When CdCu$_{4}$Sc (space group F$\bar{4}$3m, #216) is calculated with r²SCAN, the lowest optical phonon at the zone centre (negative if imaginary) is 115.2 cm⁻¹.
When ordered AlP$_{0.25}$As$_{0.5}$Sb$_{0.25}$ (space group R3m, #160) is calculated with PBEsol, the lowest optical phonon at the zone centre (negative if imaginary) is 46.80 cm⁻¹.
When Cu$_{2}$SrTe$_{2}$ (space group I4/mmm, #139) (uniaxial strain ε = +1.2% along [100]) is calculated with PET-MAD-S 1.6+D3(BJ) (machine-learned potential), the lowest optical phonon at the zone centre (negative if imaginary) is 46.73 cm⁻¹.
When GeO$_{4}$V (space group I$\bar{4}$, #82) (uniaxial strain ε = -1% along [001]) is calculated with HSE06, the lowest optical phonon at the zone centre (negative if imaginary) is 130.6 cm⁻¹.
We ran r²SCAN on CrB-type NbB (space group Cmcm) (-0.8% biaxial strain in the (001) plane) and found that its lowest optical phonon at the zone centre (negative if imaginary) is 227.4 cm⁻¹.
We ran PET-MAD-S 1.6 (machine-learned potential) on AlCaRh (space group P$\bar{6}$2m, #189) and found that its lowest optical phonon at the zone centre (negative if imaginary) is 107.5 cm⁻¹.
We ran r²SCAN on AlBa$_{2}$O$_{6}$Ta (space group Fm$\bar{3}$m, #225) (uniaxial strain ε = +0.5% along [001]) and found that its lowest optical phonon at the zone centre (negative if imaginary) is 139.5 cm⁻¹, its mean lattice thermal conductivity at 300 K is 8.442 W/(m K), its lattice thermal conductivity across the c axis at 300 K is 8.551 W/(m K), its lattice thermal conductivity along the c axis at 300 K is 8.223 W/(m K) and its mean lattice thermal conductivity at 300 K with a single isotope of each element is 8.475 W/(m K).
When GaNbO4 (space group F-43m) is calculated with SevenNet-0 (machine-learned potential), the lowest optical phonon at the zone centre (negative if imaginary) is 44.66 cm⁻¹.
We ran PBEsol on ordered Sc$_{0.5}$In$_{0.25}$Al$_{0.25}$N (space group P3m1, #156) (P = 8 GPa) and found that its lowest optical phonon at the zone centre (negative if imaginary) is 134.9 cm⁻¹, its mean lattice thermal conductivity at 300 K is 24.04 W/(m K), its lattice thermal conductivity across the c axis at 300 K is 21.73 W/(m K), its lattice thermal conductivity along the c axis at 300 K is 28.65 W/(m K) and its mean lattice thermal conductivity at 300 K with a single isotope of each element is 24.06 W/(m K).
When Au4Si (space group I-42m) (-4.5% uniaxial strain along [110]) is calculated with PBEsol, the lowest optical phonon at the zone centre (negative if imaginary) is 26.68 cm⁻¹.
When Ca2Pd3Al (space group R-3m) is calculated with HSE06, the lowest optical phonon at the zone centre (negative if imaginary) is 83.58 cm⁻¹.
When C$_{3}$S$_{2}$ (space group Cmce, #64) (P = 0.5 GPa) is calculated with HSE06+D3, the lowest optical phonon at the zone centre (negative if imaginary) is 23.33 cm⁻¹.
We ran HSE06 on Pt$_{2}$Ta (space group Cmcm, #63) (+1.5% uniaxial deformation along [100], cell otherwise fixed) and found that its lowest optical phonon at the zone centre (negative if imaginary) is 45.00 cm⁻¹.
We ran r²SCAN+rVV10 on 2H-MoTe2 (space group P63/mmc) (+3% shear strain between [1-100] and [0001]) and found that its lowest optical phonon at the zone centre (negative if imaginary) is 21.30 cm⁻¹.
When Ir$_{2}$MoSi$_{2}$ (space group P$\bar{3}$m1, #164) is calculated with HSE06, the lowest optical phonon at the zone centre (negative if imaginary) is 96.89 cm⁻¹.
When Ag$_{2}$GeS$_{2}$Te (space group Cmc2$_{1}$, #36) (shear strain of +1.5% between the [010] and [001] directions) is calculated with PBEsol, the lowest optical phonon at the zone centre (negative if imaginary) is 22.82 cm⁻¹.